DFT results

A sulfur–vacancy defect pair (S_{As}–V_{Ga}) in CuAu-I ordered In₀.₅Ga₀.₅As (ordered alloy) was studied in HSE06, where its spin magnetic moment in the -1 charge state equals 1 μ_B and its spin magnetic moment in the -2 charge state equals 0 μ_B.

Within HSE06, an aluminum–fluorine defect pair (Al_{Ga}–F_{N}) in gallium nitride (GaN) is found to have a pairing energy (Fermi energy at the valence band edge, positive = bound) of 0.02 eV, a pairing energy (Fermi energy at mid-gap, positive = bound) of 0.02 eV, a pairing energy (Fermi energy at the conduction band edge, positive = bound) of 0.26 eV and a pairing energy (neutral defects, positive = bound) of 0.26 eV.